DFT results

gaseous IrOBr3 (name: tribromooxoiridium) was studied in binary-encounter-Bethe (BEB) theory on Hartree-Fock orbitals with an ωB97M-V threshold (remark: not checked against measurements; Hartree-Fock's electronic state may differ from DFT's), where its peak electron-impact total ionization cross section (TICS) equals 16.7 Å² and its electron energy at the peak of the ionisation cross section equals 70 eV. Within r²SCAN, H interstitial in amorphous In-Ga-Zn-O (In:Ga:Zn = 1:3:6) (remark: a learned potential made the glass; not checked against measurements; the RPA puts such levels lower in energy) is found to have a standard deviation across samples of the (+1/-1) charge transition level, using the most stable site for each charge state (hydride only for charge -1) of 0.17 eV. Within LAK + Boltzmann transport with a constant relaxation time, D022 titanium trialuminide (r²SCAN geometry) (remark: the same calculation in r2SCAN missed its lab check on Hall coefficients for a constant mean free path; a component's sign depends on the scattering that is assumed) is found to have an ordinary Hall effect (OHE) coefficient in a weak a-axis magnetic field at 295 K (negative for electrons) of -0.216 ×10⁻¹⁰ m³/C, an ordinary part of the weak-field Hall coefficient at 295 K for H//c (RH < 0 if electron-like) of 1.41 ×10⁻¹⁰ m³/C and an ordinary Hall coefficient R0 in the weak-field limit at 295 K, averaged over directions (negative for electron-like carriers) of 0.325 ×10⁻¹⁰ m³/C. Within HSE06 on r²SCAN+rVV10 geometries, rutile TiO2 with 1 Ti replaced by Hf in a supercell of 8 formula units (epitaxial (001) film, +2% in-plane biaxial strain, C2 symmetry) (remark: not checked against measurements) is found to have a calculated E_gap of 3.62 eV. Within PBEsol ΔSCF on HSE06 geometries, a Ge atom (bonded to 1 H at 1.51 Å and 3 O at 1.74 to 1.77 Å; 2.0 Å into the amorphous GeO2 from the interface) in a stack of Ge(110)–GeO2 interface (remark: atoms' shifts narrowly missed their lab check; one small model of the interface; includes this model's interface dipole) is found to have a Ge 2p core-electron binding energy shift (ΔCEBE), with the average inside the germanium set to zero of 1.36 eV, an initial-state contribution to the Ge 2p core-level shift relative to the mean line inside the Ge of -0.25 eV and a final-state term of ΔEB(Ge 2p) relative to the mean line in the Ge interior of 1.61 eV. Within ωB97M-V//ωB97X-D3(BJ), the gas-phase dissociation SnCl3(NHtBu)⁺ → SnCl3 + NHtBu⁺ (rearranged) (remark: not checked against measurements; the ion is at best metastable) is found to have a dissociation energy at 0 K of -0.83 eV. The O PKA in SiO2 (silica) (alpha-quartz lattice, 180-atom simulation box at 0 K, single 22.6 eV recoil event along [0.45 0.55 -1 -0.62] from a site 2-fold coordinated by Si, 48° off head-on with a bonded neighbor, O atom 4.5 Å along and 0.6 Å off the launch line) was studied in r²SCAN molecular dynamics, where its time of maximum E_pot equals 63.7 fs, its distance of the primary knock-on atom (PKA) from its initial position when the potential energy is highest equals 4.28 Å, its O–O distance of closest approach in the simulation cell equals 1.42 Å, its O–Si distance of closest approach in the simulation cell equals 1.33 Å and its Si–Si distance of closest approach in the simulation cell equals 2.18 Å. A free-standing [100] nanowire (d = 0.44 nm) of cubic Mo (molybdenum) [Im-3m, #229] (3 atoms per unit cell) was studied in r²SCAN, where its bond deficit of the ideal cut normalised to the bulk bond count (r_cut = 3.28 Å) equals 62 % and its proportion of under-coordinated atoms in the unrelaxed, as-cut geometry equals 100 %. A Zn atom (bonded to 4 O; 3.31 Å from the defect) at an O vacancy holding two H (charge 0; as two H on metals; the missing O was bonded to 1 Ga and 2 Zn; nearest metals Zn at 1.8 Å, Zn at 1.9 Å, Ga at 2.4 Å, Zn at 3.3 Å and Ga at 3.3 Å) in amorphous In-Ga-Zn-O (In:Ga:Zn = 1:1:4) was studied in HSE06 on r²SCAN geometries (remark: such values missed their lab check; a learned potential made the glass), where its ⁶⁷Zn quadrupole coupling constant (C_Q) equals 16.8 MHz. Within HSE06 on r²SCAN geometries, an O atom (bonded to 1 In, 1 Ga and 1 Zn; 3.07 Å from the defect) at an O vacancy holding one H (charge +1; as H on metal; the missing O was bonded to 3 In and 1 Ga; nearest metals In at 1.9 Å, In at 2.2 Å, In at 2.6 Å, Ga at 2.7 Å and In at 3.8 Å) in amorphous In-Ga-Zn-O (In:Ga:Zn = 3:2:1) (remark: such values missed their lab check; a learned potential made the glass) is found to have a ¹⁷O quadrupole coupling constant (C_Q) of 5.65 MHz. Within HSE, substitutional nitrogen on the selenium sublattice of a suspended 2H-WSe2 monolayer at 2% compressive biaxial strain (remark: such sites, shapes and spins missed their lab check) is found to have a net spin magnetic moment (q = +1) of 0.0 Bohr magnetons, a separation between the N atom and its closest neighbour, W, for q = +1 of 1.96 Å, a net Bader charge of N in the +1 charge state of -1.26 e, a net spin magnetic moment (q = 0) of 1 Bohr magnetons, a separation between the N atom and its closest neighbour, W, for q = 0 of 1.99 Å and a net Bader charge of N in the 0 charge state of -1.26 e. Within r²SCAN+rVV10, a top Mg atom (originally bonded to 5 Cl) carrying 1 NMe2 (the surface has 1 Cl fewer) on MgCl2(10-14) (1.56 nm² cell) is found to have an atoms-in-molecules (AIM) Bader charge of Mg of 1.73 e, a sum of the Bader charges of the ligands of -0.83 e, an outward displacement of the Mg atom of 0.14 Å, a bond length from the Mg atom to its nearest bonded surface atom of 2.43 Å and a CN of Mg to the surface (remaining bonds, excluding ligands) of 4. the Σ17 (334)[1-10] symmetric tilt grain boundary in CsCl-type NiAl was studied in r²SCAN (remark: not checked against measurements), where its specific grain boundary energy equals 1.107 J m⁻² and its ΔV/A equals 0.36 Å. Al on Si's site next to a vacancy of C in 4H-SiC [P63mc] (4H polytype, charge -2, spin 1/2, on the hexagonal site of Si and the quasi-cubic site of C, about Cs symmetry, nucleus: C with 3 Si at 1.84 to 1.86 Å and 1 Al at 2.05 Å, 3.57 Å from the atom with the most spin, mean of 2 alike) was studied in HSE, where its principal ¹³C hyperfine coupling constant of smallest magnitude equals 9.98 MHz, its intermediate-magnitude principal value of the ¹³C hyperfine tensor equals 10.3 MHz, its largest-magnitude principal value of the ¹³C hyperfine tensor equals 15.8 MHz and its core polarisation term of the ¹³C isotropic HFCC equals -1.68 MHz. Within r²SCAN ΔSCF, an O atom (neighbours Zn at 1.90 Å (which has 3 O), Ga at 2.02 Å (5 O), Ga at 2.13 Å (5 O), In at 2.19 Å (6 O); 3.63 Å from the defect) at interstitial H (charge -1; as H on metal; nearest metals Ga at 1.6 Å, Ga at 2.4 Å, Zn at 2.4 Å, Ga at 2.8 Å and Zn at 2.9 Å) in amorphous In-Ga-Zn oxide (In:Ga:Zn = 1:3:2) (remark: not checked against measurements; a learned potential made the glass; usually not the lowest form at this charge; includes a lasting rearrangement of the glass; without the cell's charged background, about 0.2 eV higher per unit of positive charge) is found to have a XPS chemical shift ΔEb of the O 1s level relative to its mean in the defect-free film of 0.05 eV. Within r²SCAN+rVV10, the etch step XeF2(g) → F (on 3 Ta) + XeF (on 3 Ta) (XeF2 breaking its Xe-F bond) on bare Ta(110) surface (1.23 nm² surface cell) (remark: not checked against measurements) is found to have an E(product) − E(separated reactants) of -4.73 eV. Within RPBE//rev-vdW-DF2, MoOCl2* → MoCl2* + O* on the Si-terminated Mo3Si(110) surface (remark: this method puts whole depositions too far uphill) is found to have a ΔE of reaction with adsorbates at infinite separation of 0.13 eV. Within ωB97X-D3(BJ), the SiCl(CH3)3 + Si2H6 → SiH(CH3)3 + SiH3SiH2Cl TS (ligand exchange, gas phase) (singlet-state reaction) is found to have an imaginary frequency magnitude of 168 1/cm, an internuclear distance R(Si–Si) of the extra bond between the two reacting species of 2.95 Å, a Mayer bond index of the additional Si–Si bond between the reactant fragments of 0.19 and a q_Hirshfeld (first reactant fragment) of -0.02 e. The reaction N-H* + MoCp2H2 → N-MoH(C5H5)2* + H2 (MoCp2H2 = bis(cyclopentadienyl)dihydridomolybdenum) at a full inhibitor layer of acetylacetone (enol) (bound by Hacac + NH2* → C5H7O2* + NH3; 3.4 per nm²) on amorphous Si3N4 with surface densities of 4.3 NH2 and 4.3 NH per nm² (1.16 nm² supercell) was studied in rev-vdW-DF2//r²SCAN+rVV10 (remark: not checked against measurements; from a constrained structure, not a true saddle; its edge-sharing tetrahedra may be unusually reactive; its electronic state is in doubt; one patch of a glass that a learned potential made; the slab has a lower form), where its ΔETS (vs. separated reactants) equals 6.01 eV, its transition-state energy relative to the adsorbed state equals 6.61 eV and its transition-state energy difference between the inhibited and uninhibited surfaces (inhibited − uninhibited, each at its best site) equals 4.18 eV. Within r²SCAN + T-matrix and Boltzmann transport, a Ni substitutional on Ga in GaAs (gallium arsenide) (charge state -1, 2 unpaired electrons, free-carrier scattering neglected, defect concentration 1 × 10²⁰ cm⁻³) (remark: this method missed its lab check on dopants that give free carriers; leaves out scattering by the defect's spin or reorientation) is found to have an average phonon-defect scattering rate at 0.5 THz due to the mass difference only of 0.00028 ns⁻¹, an average phonon-defect scattering rate at 1 THz due to the mass difference only of 0.0053 ns⁻¹, an average phonon-defect scattering rate at 1.5 THz due to the mass difference only of 0.041 ns⁻¹, an average phonon-defect scattering rate at 2 THz due to the mass difference only of 0.31 ns⁻¹, an average phonon-defect scattering rate at 3 THz due to the mass difference only of 1.3 ns⁻¹ and an average phonon-defect scattering rate at 4 THz due to the mass difference only of 0.20 ns⁻¹. An O atom (bonded to 2 In and 1 Ga; 3.34 Å from the defect) at an O vacancy holding one H (charge +1; as H on metal; the missing O was bonded to 3 In; nearest metals In at 2.0 Å, In at 2.1 Å, In at 2.5 Å, Ga at 3.2 Å and In at 3.5 Å) in amorphous indium-gallium oxide (1:1 In:Ga) was studied in r²SCAN (remark: not checked against measurements; a learned potential made the glass; without the cell's charged background, about 0.2 eV higher per unit of positive charge; with the core hole its sign may differ), where its initial-state O 1s core-level binding energy shift relative to the O average in the defect-free film equals -0.31 eV and its O 1s binding energy shift in the initial-state approximation, relative to the same atom without the defect equals 0.11 eV. Within r²SCAN on r²SCAN+rVV10 geometries, a C atom (in C2H3O2; bonded to 3 H and C) of reacted acetic acid (split into C2H3O2 (on In and Zn) and H (on O)) on bare amorphous InGaZnO4 substrate (adsorption density 0.86 nm⁻²) (remark: one small patch, and a learned potential made the glass; other products may be lower) is found to have a ground-state partial charge on C from Bader analysis of -0.04 e, a Bader charge on C in the core-hole state, including the charge of the hole of -1.08 e and a Bader electron gain ΔN of the adsorbate in response to core ionization (overestimates the transferred charge) of 0.15. An O atom (bonded to 2 In and 2 Zn; 3.26 Å from the defect) at interstitial H (charge -1; as H on metal; nearest metals Ga at 1.9 Å, In at 2.0 Å, Zn at 2.5 Å, In at 3.0 Å and In at 3.1 Å) in amorphous In-Ga-Zn-O (In:Ga:Zn = 2:1:1) was studied in LAK on r²SCAN geometries (remark: such values missed their lab check; a learned potential made the glass; usually not the lowest form at this charge), where its ¹⁷O quadrupole coupling constant (C_Q) equals -0.81 MHz. the gas-phase DEA channel Mo(CO)2(PF3) + e⁻ → Mo(CO)2 + PF3⁻ was studied in r²SCAN-D4//ωB97X-D3(BJ) (remark: not checked against measurements; a ground state's spin is unsure), where its thermochemical threshold Eth(0 K) equals 2.70 eV.